Computed values

When gaseous Pt(CO)3(py) (name: tricarbonyl(pyridine)platinum) is calculated with binary-encounter-Bethe (BEB) theory on Hartree-Fock orbitals with an ωB97M-V threshold (remark: not checked against measurements), the total electron-impact ionization cross section at 10 eV is 0.445 Å², the total electron-impact ionization cross section at 12 eV is 1.58 Å², the total electron-impact ionization cross section at 15 eV is 3.74 Å², the total electron-impact ionization cross section at 20 eV is 7.96 Å², the total electron-impact ionization cross section at 30 eV is 15.8 Å² and the total electron-impact ionization cross section at 50 eV is 23.0 Å².

We ran binary-encounter-Bethe (BEB) theory on G0W0 levels//ωB97X-D3(BJ) on gaseous TeF2 (name: tellurium difluoride) (remark: not checked against measurements) and found that its total electron-impact ionization cross section at 10 eV is 0.170 Å², its total electron-impact ionization cross section at 12 eV is 0.554 Å², its total electron-impact ionization cross section at 15 eV is 1.07 Å², its total electron-impact ionization cross section at 20 eV is 2.36 Å², its total electron-impact ionization cross section at 30 eV is 4.38 Å² and its total electron-impact ionization cross section at 50 eV is 6.17 Å².

When gaseous Ir(CO)3(NO) (name: tricarbonyl(nitrosyl)iridium) is calculated with binary-encounter-Bethe (BEB) theory on G0W0 levels//ωB97X-D3(BJ) (remark: not checked against measurements), the total electron-impact ionization cross section at 10 eV is 0.328 Å², the total electron-impact ionization cross section at 12 eV is 1.20 Å², the total electron-impact ionization cross section at 15 eV is 2.61 Å², the total electron-impact ionization cross section at 20 eV is 5.62 Å², the total electron-impact ionization cross section at 30 eV is 11.1 Å² and the total electron-impact ionization cross section at 50 eV is 16.2 Å².

We ran binary-encounter-Bethe (BEB) theory on G0W0 levels//ωB97X-D3(BJ) on gaseous ZnEt2 (name: diethylzinc (DEZ)) (remark: not checked against measurements) and found that its total electron-impact ionization cross section at 10 eV is 0.204 Å², its total electron-impact ionization cross section at 12 eV is 0.695 Å², its total electron-impact ionization cross section at 15 eV is 2.34 Å², its total electron-impact ionization cross section at 20 eV is 5.75 Å², its total electron-impact ionization cross section at 30 eV is 10.7 Å² and its total electron-impact ionization cross section at 50 eV is 14.7 Å².

When gaseous RhOI (name: iodooxorhodium) is calculated with binary-encounter-Bethe (BEB) theory on G0W0 levels//ωB97X-D3(BJ) (remark: not checked against measurements), the total electron-impact ionization cross section at 10 eV is 0.191 Å², the total electron-impact ionization cross section at 12 eV is 1.22 Å², the total electron-impact ionization cross section at 15 eV is 3.12 Å², the total electron-impact ionization cross section at 20 eV is 5.94 Å², the total electron-impact ionization cross section at 30 eV is 9.50 Å² and the total electron-impact ionization cross section at 50 eV is 12.1 Å².

When gaseous NbI2 (name: niobium diiodide) is calculated with binary-encounter-Bethe (BEB) theory on G0W0 levels//ωB97X-D3(BJ) (remark: not checked against measurements), the total electron-impact ionization cross section at 10 eV is 0.399 Å², the total electron-impact ionization cross section at 12 eV is 2.53 Å², the total electron-impact ionization cross section at 15 eV is 6.08 Å², the total electron-impact ionization cross section at 20 eV is 10.3 Å², the total electron-impact ionization cross section at 30 eV is 14.8 Å² and the total electron-impact ionization cross section at 50 eV is 16.9 Å².

We ran binary-encounter-Bethe (BEB) theory on G0W0 levels//ωB97X-D3(BJ) on gaseous Ru(NH2)(hfac)(CO)2 (name: amidodicarbonyl(hexafluoroacetylacetonato)ruthenium) (remark: not checked against measurements) and found that its total electron-impact ionization cross section at 10 eV is 0.197 Å², its total electron-impact ionization cross section at 12 eV is 1.08 Å², its total electron-impact ionization cross section at 15 eV is 2.82 Å², its total electron-impact ionization cross section at 20 eV is 7.70 Å², its total electron-impact ionization cross section at 30 eV is 17.4 Å² and its total electron-impact ionization cross section at 50 eV is 27.3 Å².

We ran binary-encounter-Bethe (BEB) theory on G0W0 levels//ωB97X-D3(BJ) on gaseous TiF3 (name: titanium trifluoride) (remark: not checked against measurements) and found that its total electron-impact ionization cross section at 10 eV is 0.00971 Å², its total electron-impact ionization cross section at 12 eV is 0.0789 Å², its total electron-impact ionization cross section at 15 eV is 0.178 Å², its total electron-impact ionization cross section at 20 eV is 1.31 Å², its total electron-impact ionization cross section at 30 eV is 3.32 Å² and its total electron-impact ionization cross section at 50 eV is 5.42 Å².

We ran binary-encounter-Bethe (BEB) theory on G0W0 levels//ωB97X-D3(BJ) on gaseous SnMe3(SiH3) (name: trimethyl(silyl)tin) (remark: not checked against measurements) and found that its total electron-impact ionization cross section at 10 eV is 0.0965 Å², its total electron-impact ionization cross section at 12 eV is 1.05 Å², its total electron-impact ionization cross section at 15 eV is 3.40 Å², its total electron-impact ionization cross section at 20 eV is 8.30 Å², its total electron-impact ionization cross section at 30 eV is 14.6 Å² and its total electron-impact ionization cross section at 50 eV is 18.7 Å².

When gaseous SOI2 (name: diiodooxosulfur) is calculated with binary-encounter-Bethe (BEB) theory on Hartree-Fock orbitals with an ωB97M-V threshold (remark: not checked against measurements), the total electron-impact ionization cross section at 10 eV is 0.0769 Å² and the total electron-impact ionization cross section at 12 eV is 1.06 Å².

When gaseous PMe2(OSiMe3) (name: dimethyl(trimethylsiloxy)phosphine) is calculated with binary-encounter-Bethe (BEB) theory on G0W0 levels//ωB97X-D3(BJ) (remark: not checked against measurements), the total electron-impact ionization cross section at 10 eV is 0.311 Å², the total electron-impact ionization cross section at 12 eV is 1.09 Å², the total electron-impact ionization cross section at 15 eV is 3.35 Å², the total electron-impact ionization cross section at 20 eV is 9.22 Å², the total electron-impact ionization cross section at 30 eV is 17.4 Å² and the total electron-impact ionization cross section at 50 eV is 23.7 Å².

We ran binary-encounter-Bethe (BEB) theory on G0W0 levels//ωB97X-D3(BJ) on gaseous AlCl(OSiMe3) (name: chloro(trimethylsiloxo)aluminium) (remark: not checked against measurements) and found that its total electron-impact ionization cross section at 10 eV is 0.163 Å², its total electron-impact ionization cross section at 12 eV is 0.719 Å², its total electron-impact ionization cross section at 15 eV is 3.01 Å², its total electron-impact ionization cross section at 20 eV is 8.12 Å², its total electron-impact ionization cross section at 30 eV is 14.9 Å² and its total electron-impact ionization cross section at 50 eV is 20.0 Å².

We ran binary-encounter-Bethe (BEB) theory on G0W0 levels//ωB97X-D3(BJ) on gaseous SiCl(NH2)2 (name: diamidochlorosilicon) (remark: not checked against measurements) and found that its total electron-impact ionization cross section at 10 eV is 0.252 Å², its total electron-impact ionization cross section at 12 eV is 0.790 Å², its total electron-impact ionization cross section at 15 eV is 2.35 Å², its total electron-impact ionization cross section at 20 eV is 5.10 Å², its total electron-impact ionization cross section at 30 eV is 8.91 Å² and its total electron-impact ionization cross section at 50 eV is 11.9 Å².

We ran binary-encounter-Bethe (BEB) theory on G0W0 levels//ωB97X-D3(BJ) on gaseous FeCp(OH) (name: (cyclopentadienyl)(hydroxo)iron) (remark: not checked against measurements) and found that its total electron-impact ionization cross section at 10 eV is 0.375 Å², its total electron-impact ionization cross section at 12 eV is 1.18 Å², its total electron-impact ionization cross section at 15 eV is 2.92 Å², its total electron-impact ionization cross section at 20 eV is 6.37 Å², its total electron-impact ionization cross section at 30 eV is 11.5 Å² and its total electron-impact ionization cross section at 50 eV is 16.1 Å².

We ran binary-encounter-Bethe (BEB) theory on Hartree-Fock orbitals with an ωB97M-V threshold on gaseous NiBr (name: nickel monobromide) (remark: not checked against measurements) and found that its total electron-impact ionization cross section at 10 eV is 0.189 Å², its total electron-impact ionization cross section at 12 eV is 0.964 Å² and its total electron-impact ionization cross section at 15 eV is 2.13 Å².

When gaseous PtMe3(OH) (name: hydroxotrimethylplatinum) is calculated with binary-encounter-Bethe (BEB) theory on G0W0 levels//ωB97X-D3(BJ) (remark: not checked against measurements), the total electron-impact ionization cross section at 10 eV is 0.182 Å², the total electron-impact ionization cross section at 12 eV is 1.05 Å², the total electron-impact ionization cross section at 15 eV is 3.12 Å², the total electron-impact ionization cross section at 20 eV is 7.53 Å², the total electron-impact ionization cross section at 30 eV is 13.5 Å² and the total electron-impact ionization cross section at 50 eV is 18.3 Å².

We ran binary-encounter-Bethe (BEB) theory on G0W0 levels//ωB97X-D3(BJ) on gaseous GaMe3(C2H4) (name: (ethylene)trimethylgallium) (remark: not checked against measurements) and found that its total electron-impact ionization cross section at 10 eV is 0.158 Å², its total electron-impact ionization cross section at 12 eV is 0.860 Å², its total electron-impact ionization cross section at 15 eV is 2.79 Å², its total electron-impact ionization cross section at 20 eV is 7.12 Å², its total electron-impact ionization cross section at 30 eV is 13.3 Å² and its total electron-impact ionization cross section at 50 eV is 18.0 Å².

When gaseous GaI (name: gallium monoiodide) is calculated with binary-encounter-Bethe (BEB) theory on G0W0 levels//ωB97X-D3(BJ) (remark: not checked against measurements), the total electron-impact ionization cross section at 10 eV is 0.355 Å², the total electron-impact ionization cross section at 12 eV is 1.71 Å², the total electron-impact ionization cross section at 15 eV is 3.58 Å², the total electron-impact ionization cross section at 20 eV is 5.89 Å², the total electron-impact ionization cross section at 30 eV is 8.32 Å² and the total electron-impact ionization cross section at 50 eV is 9.53 Å².

When gaseous GaH2(NEt2) (name: (diethylamido)dihydridogallium) is calculated with binary-encounter-Bethe (BEB) theory on G0W0 levels//ωB97X-D3(BJ) (remark: not checked against measurements), the total electron-impact ionization cross section at 10 eV is 0.257 Å², the total electron-impact ionization cross section at 12 eV is 0.785 Å², the total electron-impact ionization cross section at 15 eV is 2.61 Å², the total electron-impact ionization cross section at 20 eV is 6.72 Å², the total electron-impact ionization cross section at 30 eV is 12.6 Å² and the total electron-impact ionization cross section at 50 eV is 17.3 Å².

We ran binary-encounter-Bethe (BEB) theory on Hartree-Fock orbitals with an ωB97M-V threshold on gaseous RuH2 (name: ruthenium dihydride) (remark: not checked against measurements) and found that its total electron-impact ionization cross section at 10 eV is 0.349 Å², its total electron-impact ionization cross section at 12 eV is 0.919 Å² and its total electron-impact ionization cross section at 15 eV is 2.26 Å².

When gaseous CoCl (name: cobalt monochloride) is calculated with binary-encounter-Bethe (BEB) theory on G0W0 levels//ωB97X-D3(BJ) (remark: not checked against measurements), the total electron-impact ionization cross section at 10 eV is 0.130 Å², the total electron-impact ionization cross section at 12 eV is 0.616 Å², the total electron-impact ionization cross section at 15 eV is 1.67 Å², the total electron-impact ionization cross section at 20 eV is 3.13 Å², the total electron-impact ionization cross section at 30 eV is 5.09 Å² and the total electron-impact ionization cross section at 50 eV is 6.88 Å².

We ran binary-encounter-Bethe (BEB) theory on Hartree-Fock orbitals with an ωB97M-V threshold on gaseous IrMeF (name: fluoro(methyl)iridium) (remark: not checked against measurements; a ground state's spin is unsure) and found that its total electron-impact ionization cross section at 10 eV is 0.0451 Å², its total electron-impact ionization cross section at 12 eV is 0.371 Å² and its total electron-impact ionization cross section at 15 eV is 1.29 Å².

We ran binary-encounter-Bethe (BEB) theory on G0W0 levels//ωB97X-D3(BJ) on gaseous tBuSH (name: tert-butanethiol) (remark: not checked against measurements) and found that its total electron-impact ionization cross section at 10 eV is 0.172 Å², its total electron-impact ionization cross section at 12 eV is 0.668 Å², its total electron-impact ionization cross section at 15 eV is 2.32 Å², its total electron-impact ionization cross section at 20 eV is 6.04 Å², its total electron-impact ionization cross section at 30 eV is 11.3 Å² and its total electron-impact ionization cross section at 50 eV is 15.4 Å².

When gaseous BCl2 (name: boron dichloride) is calculated with binary-encounter-Bethe (BEB) theory on G0W0 levels//ωB97X-D3(BJ) (remark: not checked against measurements), the total electron-impact ionization cross section at 10 eV is 0.0909 Å², the total electron-impact ionization cross section at 12 eV is 0.279 Å², the total electron-impact ionization cross section at 15 eV is 1.11 Å², the total electron-impact ionization cross section at 20 eV is 3.18 Å², the total electron-impact ionization cross section at 30 eV is 5.97 Å² and the total electron-impact ionization cross section at 50 eV is 8.14 Å².